{"compound": "C", "space_group": "Fd-3m", "system": "Ge on C's site next to O on C's site, charge -1, C1 symmetry, local vibrational mode: the only one, mainly a stretch of C-O", "method": "DFT-r2SCAN", "squared amplitude of the normalized mass-weighted eigenvector on a C atom 1.30 Å from the defect O": 0.52, "mode kinetic energy fraction on the defect O": 0.38, "displacement angle θ relative to ⟨111⟩ (defect O) [deg]": 3}